Simulation summary

orthorhombic CH10AlFN2O6P2 (Cmcm, #63), H vacancy (V_{H}), site 8f at 0 0.52 0.63 | HSE06 hybrid DFT | (+1/0) CTL above the VBM 1.48 eV | (+1/0) CTL below the CBM 5.85 eV | (0/-1) CTL above the VBM 4.03 eV | (0/-1) CTL below the CBM 3.30 eV
orthorhombic RuCa4 (Ibam, #72) | r2SCAN+rVV10 | energy per unit area required to peel a layer from the bulk 52.1 meV/Å^2 | per-atom exfoliation energy 244 meV per atom | N(E_F) of the monolayer 0.91 per eV per atom | work function of the layer 2.76 eV | out-of-plane distance between a layer's outermost nuclei 4.26 Å
LaPt2Zn3 (P6/mmm), (10-11) surface, ending in half a plane of Zn over Pt | r2SCAN meta-GGA | work function φ 4.06 eV
Ca0.75Tm0.25Ni2Ge2 (I4/mmm, #139), substitutionally disordered alloy | r2SCAN meta-GGA | volume per atom 16.1 A^3/atom
V5SiB2 T2 phase, (001) surface, terminated by 2 V, with VB2 beneath | r2SCAN meta-GGA | work function φ 4.24 eV
tetragonal InAuSe2 (I-42m, #121), (103) surface, Se-terminated, with In beneath, from the bulk band edges | HSE06 hybrid DFT | CBM depth below vacuum 4.00 eV
monoclinic Zn2AsPO7 (Cm, #8), (010) surface, Zn-terminated, with O beneath | r2SCAN meta-GGA | E_surf 0.97 J/m2
cubic BiNiDy (F-43m, #216), substitutional C impurity at the Bi site (C_{Bi}), in the growth that favours it most | r2SCAN with HSE06 band edges | defect formation energy at mid-gap 3.03 eV